IrTe3 in Im-3 | r²SCAN+rVV10 | shear modulus: 4 GPa | tensile modulus: 11 GPa
LaNbO4 in P21/c | r²SCAN | shear modulus: 60 GPa | tensile modulus: 156 GPa
Ba3LaAlGeO8 in P21/m | r²SCAN | shear modulus: 27 GPa | tensile modulus: 74 GPa
ScTi4N5 in R-3m | r²SCAN | shear modulus: 195 GPa | tensile modulus: 475 GPa
Ca3YO4 in R-3m | r²SCAN | shear modulus: 87 GPa | tensile modulus: 212 GPa
Cu4CdZnSn2S8 in P-42m | r²SCAN | shear modulus: 28 GPa | tensile modulus: 75 GPa
ErBO3 in P-1 | r²SCAN+rVV10 | shear modulus: 91 GPa | tensile modulus: 231 GPa
B3AsSe2 in R3m | r²SCAN+rVV10 | shear modulus: 44 GPa | tensile modulus: 106 GPa